Computed values

| Formula | Symmetry | System | Theory | E_form [eV/atom] |
|---|---|---|---|---|
| tetragonal As2CdO8Th | #119 | - | r²SCAN+rVV10 | -2.17 |
| tetragonal AuBiRa | #109 | - | r²SCAN+rVV10 | -0.79 |
| rhombohedral N5RbZr4 | #166 | - | r²SCAN+rVV10 | -1.74 |
| SrLu4Rh5 | P4/mmm | - | PBE | -0.77 |
| monoclinic CaFO8P3 | #4 | - | r²SCAN | -2.61 |
| CsBaInTe3 | C2/m | - | r²SCAN+rVV10 | -1.27 |
| HgCo2S2 | I4/mmm | no spin | PBE | -0.32 |
| YAl(BO3)2 | R-3 | - | LDA | -3.26 |